Computed values

When Ca3CdO4 (I4/mmm) is calculated with r2SCAN+rVV10, the ρ is 4.59 g/cm^3, the energy above the lowest-energy combination of other phases is 0 meV per atom and the E$_{coh}$ is 5.22 eV/atom.